Computed values

- amorphous-phase InGaZnO4, O atom (bonded to 2 In and 1 Ga; to 3 In and 1 Ga without the defect; 3.70 Å from the defect) at an O vacancy (charge +2; the missing O was bonded to 3 In and 1 Ga; nearest metals In at 2.2 Å, Ga at 2.4 Å, In at 2.4 Å, In at 2.6 Å and Ga at 3.4 Å): LAK on r²SCAN geometries (remark: such values missed their lab check; a learned potential made the glass) ¹⁷O quadrupolar coupling constant C_Q 4.33 MHz